Calculated properties

According to HSE06 hybrid DFT, a (010) slab of NiYb intermetallic (around 10 Å in thickness) (remark: 4f levels left out) has a calculated VBM–CBM gap of 0.00 eV.